* wurtzite GaP in P63mc, (11-20) surface, 3.9 Å film: HSE06@PBE EA 3.54 eV [experiment: GaP (F-43m): electron affinity = 3.7 eV]